RPBE on r2SCAN geometries run on pentatitanium trisilicide [P63/mcm, No. 193], Y diffusion by exchange with a vacancy, Ti-substitutional, in a pair with V_Ti, rich limits at Δμi = 0 or zero vacancy formation energy, whichever is reached first, without other compounds (remark: the same calculation in r2SCAN missed its lab check; an upper bound; diffusion in real samples may be far faster) finished: activation energy of diffusion with equilibrium vacancies (Ti-rich) = 5.25 eV, activation energy of diffusion with equilibrium vacancies (Si-rich) = 4.05 eV
DFT (r2SCAN) run on zirconium carbide [Fm-3m, No. 225], In diffusion by exchange with a vacancy, Zr-substitutional, in a pair with V_Zr, rich limits at Δμi = 0 or zero vacancy formation energy, whichever is reached first, without other compounds (remark: this method missed its lab check; a lower path may be missing; diffusion in real samples may be far faster) finished: activation energy of diffusion with equilibrium vacancies (Zr-rich) = 9.93 eV, activation energy of diffusion with equilibrium vacancies (C-rich) = 8.79 eV
DFT (r2SCAN) run on niobium carbide [Fm-3m, No. 225], Cr diffusion by exchange with a vacancy, Nb-substitutional, in a pair with V_Nb, rich limits at Δμi = 0 or zero vacancy formation energy, whichever is reached first, without other compounds (remark: this method missed its lab check; diffusion in real samples may be far faster) finished: activation energy of diffusion with equilibrium vacancies (Nb-rich) = 7.69 eV, activation energy of diffusion with equilibrium vacancies (C-rich) = 7.62 eV
DFT (r2SCAN) run on rhodium aluminide [Pm-3m, No. 221], Ca diffusion by exchange with a vacancy, Al-substitutional, in a pair with V_Al, rich limits at Δμi = 0 or zero vacancy formation energy, whichever is reached first, without other compounds (remark: this method missed its lab check; an upper bound; diffusion in real samples may be far faster) finished: activation energy of diffusion with equilibrium vacancies (Rh-rich) = 2.08 eV, activation energy of diffusion with equilibrium vacancies (Al-rich) = 3.87 eV
PBEsol on r2SCAN geometries run on tungsten disilicide [I4/mmm, No. 139], Y diffusion by exchange with a vacancy, W-substitutional, in a pair with V_W, rich limits at Δμi = 0 or zero vacancy formation energy, whichever is reached first, without other compounds (remark: the same calculation in r2SCAN missed its lab check; may not be converged with the cell's size; an upper bound; diffusion in real samples may be far faster) finished: activation energy of diffusion with equilibrium vacancies (W-rich) = 8.99 eV, activation energy of diffusion with equilibrium vacancies (Si-rich) = 7.66 eV
RPBE on r2SCAN geometries run on titanium [P63/mmc, No. 194], Ru diffusion by exchange with a vacancy, Ti-site substitutional–vacancy pair, vacancy also on the Ti site (remark: the same calculation in r2SCAN missed its lab check on differences between solutes; a lower path may be missing) finished: activation energy of diffusion with equilibrium vacancies = 2.53 eV, activation energy of diffusion at a fixed vacancy concentration = 0.44 eV
DFT (r2SCAN) run on tungsten carbide [P-6m2, No. 187], Be diffusion by exchange with a vacancy, C-substitutional, in a pair with V_C, rich limits at Δμi = 0 or zero vacancy formation energy, whichever is reached first, without other compounds (remark: this method missed its lab check; diffusion in real samples may be far faster) finished: activation energy of diffusion with equilibrium vacancies (W-rich) = 5.07 eV, activation energy of diffusion with equilibrium vacancies (C-rich) = 5.53 eV
RPBE on r2SCAN geometries run on tantalum disilicide [P6222, No. 180], Rh diffusion by exchange with a vacancy, Si-substitutional, in a pair with V_Si, rich limits at Δμi = 0 or zero vacancy formation energy, whichever is reached first, without other compounds (remark: the same calculation in r2SCAN missed its lab check; diffusion in real samples may be far faster) finished: activation energy of diffusion with equilibrium vacancies (Ta-rich) = 1.78 eV, activation energy of diffusion with equilibrium vacancies (Si-rich) = 2.45 eV
optB86b-vdW on r2SCAN geometries run on MoSi2 [I4/mmm], Y migration by the vacancy mechanism, on Mo's site, paired with a vacancy of Mo, rich limits set by the pure elements or spontaneous vacancies, ignoring other compounds (remark: the same calculation in r2SCAN missed its lab check; may not be converged with the cell's size; an upper bound; diffusion in real samples may be far faster) finished: activation energy of diffusion with equilibrium vacancies (Mo-rich) = 8.77 eV, activation energy of diffusion with equilibrium vacancies (Si-rich) = 7.39 eV
optB86b-vdW on r2SCAN geometries run on RuSi [Pm-3m], Ru migration by the vacancy mechanism, self-diffusion, rich limits set by the pure elements or spontaneous vacancies, ignoring other compounds (remark: the same calculation in r2SCAN missed its lab check; sensitive to the numerical settings; diffusion in real samples may be far faster) finished: activation energy of diffusion with equilibrium vacancies (Ru-rich) = 5.06 eV, activation energy of diffusion with equilibrium vacancies (Si-rich) = 4.46 eV
optB86b-vdW on r2SCAN geometries run on zirconium disilicide [Cmcm, No. 63], Nb diffusion by exchange with a vacancy, replacing Zr, paired with a vacancy on the Zr sublattice, axis lengths c < a < b, element-rich limits from the pure elements or spontaneous vacancy formation, ignoring other compounds (remark: the same calculation in r2SCAN missed its lab check; diffusion in real samples may be far faster) finished: activation energy of diffusion with equilibrium vacancies (Zr-rich) = 8.53 eV, activation energy of diffusion with equilibrium vacancies (Si-rich) = 6.52 eV
RPBE on r2SCAN geometries run on hafnium nitride [Fm-3m, No. 225], Pd diffusion by exchange with a vacancy, N-substitutional, in a pair with V_N, rich limits at Δμi = 0 or zero vacancy formation energy, whichever is reached first, without other compounds (remark: the same calculation in r2SCAN missed its lab check; diffusion in real samples may be far faster) finished: activation energy of diffusion with equilibrium vacancies (Hf-rich) = 2.99 eV, activation energy of diffusion with equilibrium vacancies (N-rich) = 3.75 eV
RPBE on r2SCAN geometries run on molybdenum monocarbide [P-6m2, No. 187], Mg diffusion by exchange with a vacancy, Mo-substitutional, in a pair with V_Mo, rich limits at Δμi = 0 or zero vacancy formation energy, whichever is reached first, without other compounds (remark: the same calculation in r2SCAN missed its lab check; diffusion in real samples may be far faster) finished: activation energy of diffusion with equilibrium vacancies (Mo-rich) = 7.94 eV, activation energy of diffusion with equilibrium vacancies (C-rich) = 7.57 eV
RPBE on r2SCAN geometries run on IrSi [Pnma], Ca migration by the vacancy mechanism, on Si's site, paired with a vacancy of Si, axes b < a < c, rich limits set by the pure elements or spontaneous vacancies, ignoring other compounds (remark: the same calculation in r2SCAN missed its lab check; the whole cell distorts, so it may depend on the cell's size; may not be converged with the cell's size; an upper bound; diffusion in real samples may be far faster) finished: activation energy of diffusion with equilibrium vacancies (Ir-rich) = 2.23 eV, activation energy of diffusion with equilibrium vacancies (Si-rich) = 3.56 eV
DFT (r2SCAN) run on Ta2N [P-31m], Mg migration by the vacancy mechanism, on Ta's site, paired with a vacancy of Ta, rich limits set by the pure elements or spontaneous vacancies, ignoring other compounds (remark: this method missed its lab check; diffusion in real samples may be far faster) finished: activation energy of diffusion with equilibrium vacancies (Ta-rich) = 6.36 eV, activation energy of diffusion with equilibrium vacancies (N-rich) = 4.81 eV
RPBE on r2SCAN geometries run on titanium silicon carbide [P63/mmc, No. 194], Be diffusion by exchange with a vacancy, Si-site substitutional–vacancy pair, vacancy also on the Si site (remark: the same calculation in r2SCAN missed its lab check; diffusion in real samples may be far faster) finished: activation energy of diffusion with equilibrium vacancies (against bulk Si) = 2.73 eV